| Crystal | Symmetry | System | Method | Remark | Result |
|---|---|---|---|---|---|
| Si(100)-(2×1), with one H on each dimer atom | - | reaction Si-H* + GaEt3 → Si-GaEt2* + C2H6 (ligand exchange on a hydrogen-ended surface), 1.18 nm² cell | r²SCAN+rVV10 | - | TS bond length of the new H-C bond 1.59 angstrom; TS bond length of the new Ga-Si bond 2.68 angstrom; TS bond length of the scissile Si-H bond 1.85 angstrom; TS bond length of the scissile Ga-C bond 2.20 angstrom; TS imaginary frequency (lower bound) 1089 cm^-1 |
| the intermediate in the aqueous cleavage of the Ge-Si bond of GeF3-SiH3 (a cluster model of SiGe) by water | - | 3 further explicit waters, in pure water, associative path; at this point: adduct | ωB97M-V/SMD//B3LYP-D4 | - | Ge-Si Wiberg bond order (bond to the leaving group) 0.91; IAO charge on the central Ge atom 1.45 e; IAO charge on the leaving Si 0.45 e; Wiberg bond order of the new Ge–O bond 0.37 |
| the gas-phase silylation SiH2Cl2 + SiH2Cl2 → SiHCl2SiHCl2 + H2 | - | - | ωB97M-V//ωB97X-D3(BJ) | - | Eckart tunnelling correction κ for the highest-energy TS at 100 °C 5.2; Eckart tunnelling correction κ for the highest-energy TS at 200 °C 2.4; Eckart tunnelling correction κ for the highest-energy TS at 300 °C 1.8; Eckart tunnelling correction κ for the highest-energy TS at 400 °C 1.5 |
| cation–anion codoped Pca2₁ HfO2 (V on 6.25% of cation sites, N on 3.12% of anion sites) | - | fully relaxed, single Hf30V2O62N2 SQS | LDA | not checked against measurements | cell length a 5.175 angstrom; b lattice parameter 4.956 angstrom; lattice constant c 4.984 angstrom |
| Al3Sc | Pm-3m, #221 | randomly distributed H interstitials, 2.9 defects/100 lattice sites, MLIP-chosen starting site | PBEsol | the interstitials may not be on their most stable site | g(E_F), electronic density of states per atom at the Fermi level 0.33 states/(eV atom) |
| adsorbed NH3 + adsorbed Cl → adsorbed NH2 + adsorbed HCl on Ru/Si-terminated CsCl-type RuSi(110) | - | - | harmonic transition-state theory on optB88-vdW//rev-vdW-DF2 | the same calculation in rev-vdW-DF2 missed its lab check on barriers | base-10 logarithm of the per-site forward rate constant in s⁻¹ at 200 °C and unit coverages -0.7; base-10 logarithm of the per-site forward rate constant in s⁻¹ at 300 °C and unit coverages 1.5; base-10 logarithm of the per-site forward rate constant in s⁻¹ at 400 °C and unit coverages 3.0; log10 k_b (s⁻¹ per site, unit coverages) at 300 °C 10.8 |
| O-vacancy defect close to the Al2O3-on-In0.5Ga0.5As(001) interface (In0.5Ga0.5As termination: As) | - | 1.0 Å into the amorphous Al2O3 from interface 1, the upper As-terminated (001) face of In0.5Ga0.5As against Al2O3 | TASK | one site in one model; shallow levels aren't counted; includes a wider rearrangement of the stack | lowest-energy charge state over the entire In0.5Ga0.5As bandgap 0.00 e |
| elementary step CH2NH2* + * → CH2NH* + H* on NiSi2(111) with Si termination | - | - | rev-vdW-DF2 | not checked against measurements | reaction energy relative to isolated adsorbed species, without coadsorbate interactions 0.14 eV |